Calculated properties

crystal, space group, system, functional, remark, result
hexagonal lanthana, -, "nitrogen at the oxygen position next to the hydrogen interstitial, charge -1, spin 1/2, on the O site with 6 La at a mean 2.73 Å, about C3v symmetry, nucleus: H with 1 N at 1.05 Å and 3 La at 2.38 Å, part of the defect and with the most spin", DFT-HSE06, this charge is never the stable one, isotropic hyperfine constant a of the ¹H nucleus 0.01 MHz; ¹H dipolar hyperfine coupling T (A∥ = a_iso + 2T) 10.2 MHz; net spin within the atom's Voronoi cell 0.189 electrons; s-orbital spin population in the atom's PAW sphere 0.001 electrons; PAW-sphere p spin population of the atom 0.006 electrons
TiC (titanium monocarbide), "Fm-3m, cubic", "F_i diffusion, in its equilibrium configuration F kicks out a host C atom and occupies its site", RPBE on rescaled r2SCAN geometries, not checked against measurements; a lower path may have been missed, migration energy for three-dimensional diffusion excluding zero-point energy 3.98 eV; 3D diffusion barrier with r2SCAN zero-point correction 3.98 eV
the aqueous cleavage of the Si-O bond of Si(CH2CH2CF3)(CH3)2-OSiH3 (a cluster model of a silylated oxide or low-k film) by HF2⁻, -, "3 further explicit waters, etchant at 1 mol/L, associative path", ωB97M-V/SMD//B3LYP-D4, this method missed its lab check, "gas-phase electronic contribution to the activation free energy at 25 °C -41.9 kJ/mol; contribution of implicit solvation to the free energy of activation at 25 °C 62.6 kJ/mol; ZPE contribution to ΔG‡ at 25 °C 7.1 kJ/mol; thermal enthalpy correction to ΔG‡ (excluding ZPE) at 25 °C -0.1 kJ/mol; entropic component of the activation free energy (−TΔS, 25 °C) 56.7 kJ/mol"
"elementary step Ni(PF3)3* → Ni(PF3)2* + PF3* over (Ni,Si)-terminated NiSi(010) indexed with b < a < c", -, -, optB88-vdW//rev-vdW-DF2, the same calculation in rev-vdW-DF2 missed its lab check; the surface itself rearranges, forward activation barrier from the adsorbed reactant 0.21 eV
monoclinic ZrO2(001) ALD starting surface with 7.5 bridging hydroxyls (OH) per nm², -, "reaction O-H* + Ta(NtBu)(NEt2)3 → O-Ta(NtBu)(NEt2)2* + HNEt2 (first ligand exchange), surface cell area 1.07 nm²", ωB97M-V//r2SCAN+rVV10, not checked against measurements, "adsorption energy prior to reaction, negative for binding -1.76 eV; E_rxn (separated products vs. separated reactants) -1.00 eV; best-site reaction energy including product desorption, from separated reactants to separated products (best of the sites found) -2.84 eV; E(adsorbed products) − E(separated reactants), before desorption -2.09 eV; E_des of the gaseous product 1.09 eV"
dissociation of adsorbed cyclo[CH2CH2CH2CH2CH2CH2CHCH] into cyclo[CH2CH2CH2CHCH2CH2CHCH]* and H* on Pt(111), -, -, rev-vdW-DF2, -, "C-H separation at the saddle point for the dissociating bond 1.48 Å; ν_imag of the transition state (magnitude, slab frozen) 891 cm⁻¹; net Bader charge on the adsorbate in the activated complex 0.26 e; zero-point energy correction to the forward activation energy -0.21 eV"
W substituting for Cu at the Σ5 (210)[001] symmetric tilt grain boundary in fcc Cu, -, "one W atom per 0.14 nm² of boundary, pulled along its normal at 0 K with the lateral lattice held, 30-site bicrystal 3.6 Å across at its narrowest with boundaries 12 Å apart", DFT-r2SCAN, not checked against measurements, change in ideal tensile strength relative to the clean grain boundary 15.2 %
SiHCl3 adsorbed on Si-terminated Mo3Si(110) precovered with 3.7 PF3 per nm², -, 1.35 nm² cell, RPBE//rev-vdW-DF2, the same calculation in rev-vdW-DF2 missed its lab check on clean surfaces, adsorption energy (negative values indicate binding) 0.54 eV